Simulation summary

Within HSE06 with spin–orbit coupling, electrons in Ba5 Bi2 O1 Te1 [No. 123] is found to have a 600 K Seebeck coefficient when doped to 1e+18 carriers per cubic centimeter of -337 μV K⁻¹, a 600 K Seebeck coefficient when doped to 1e+19 carriers per cubic centimeter of -238 μV K⁻¹, a 600 K Seebeck coefficient when doped to 1e+20 carriers per cubic centimeter of -107 μV K⁻¹ and a 600 K Seebeck coefficient when doped to 1e+21 carriers per cubic centimeter of -73 μV K⁻¹.
Electrons in Al12 Ca1 O27 Si4 [No. 147] was studied in r²SCAN with spin–orbit coupling, where its 600 K Seebeck coefficient when doped to 1e+21 carriers per cubic centimeter equals -9 μV K⁻¹.
Electrons in HP-potassium triborate was studied in HSE06 with spin–orbit coupling, where its 600 K Seebeck coefficient when doped to 1e+21 carriers per cubic centimeter equals -39 μV K⁻¹.
Within r²SCAN with spin–orbit coupling, electrons in rubidium cadmium zirconium fluoride (RbCdZrF₇) [No. 63] is found to have a 600 K Seebeck coefficient when doped to 1e+21 carriers per cubic centimeter of -20 μV K⁻¹.